Crystal	Symmetry	expt.	Method	Heat of formation [eV per atom]
ScZrNi2Si2	P-6m2	-	r2SCAN	-0.8
Rh32Be15Si17	Im-3m	-	r2SCAN	-0.8
MnRhO<sub>2</sub>(SeO<sub>3</sub>)	P-1, No. 2	-	r2SCAN+U+rVV10	-1.2
vanadia	C2/c, No. 15	V2O5 (Pmmn): formation enthalpy = -373 kcal/mol (298 K)	r2SCAN+rVV10	-2.5
MnFe<sub>3</sub>AlB<sub>4</sub>	P4<sub>2</sub>mc, No. 105	-	r2SCAN	-0.3
Cu<sub>2</sub>Ti<sub>2</sub>O<sub>5</sub>	C2/m, No. 12	-	r2SCAN	-2.3
BaGe<sub>2</sub>O<sub>4</sub>	P2<sub>1</sub>2<sub>1</sub>2<sub>1</sub>, No. 19	-	r2SCAN	-2.1
Ca8La2SmO9	Cmmm	-	r2SCAN0	-2.8
Zn<sub>4</sub>HfN<sub>4</sub>	P2/c, No. 13	-	r2SCAN	-0.4
Cs2KLi2I5	C2/m	-	r2SCAN	-1.6
FeAl<sub>2</sub>Br<sub>8</sub>	C2/m, No. 12	-	r2SCAN+U+rVV10	-1.1
Sc3Si4Bi3	P4/mmm	-	r2SCAN+rVV10	-0.3